Simulation summary

Compound & Symmetry & Method & Remark & Volume [Å^3/atom] \\
\hline
trigonal IrBaGeO₆ & P312 & HSEsol & not the ground state & 14.2 \\